Simulation summary

Formula, Space group, Method, Remark, Bulk elastic modulus [GPa]
TiAgAl2, I-4m2, EAM (force field), doubtful: it relaxed to a cell whose proportions differ from the given one's by over 8%, 82